First-principles data

Q: What does PET-OMat-S (machine-learned potential) give for MgSnSeTe (#123) (-1.5% uniaxial strain parallel to [110])?
A: The ΔE vs. the undeformed cell is 2.183 meV atom⁻¹ and the uniaxial stress (+ tensile, − compressive) is -1.733 GPa.

Task: estimate the DFT (LDA) result for h-BN (+2% axial strain along [11-20] at fixed cross-section).
Answer: ΔE vs. the undeformed cell 9.633 meV atom⁻¹ and uniaxial stress (+ tensile, − compressive) 17.42 GPa